Calculated properties

According to r2SCAN+D4, Se2Br3Cl3 (space group P-1) has a formation energy of -0.3 eV/atom.
According to DFT (r2SCAN), trigonal Ga$_{26}$N$_{25}$Na$_8$ (space group P3m1) has a formation energy of -0.5 eV/atom.
At the a learned potential, on a structure that the potential relaxed and DFT didn't level, La2InSn (space group Fm-3m) shows a volume by a learned potential, on a structure that it relaxed and DFT didn't of 29.67 Å³ per atom, a formation energy by a learned potential, on a structure that it relaxed and DFT didn't of -0.679 eV per atom and an energy above rivals by a learned potential, on a structure that it relaxed and DFT didn't of 107 meV per atom.
According to DFT (r2SCAN), hexagonal BrCl$_2$NaSr (space group P6$_3$mc) (remark: without LO-TO splitting) has a highest zone-center phonon of 247 cm-1.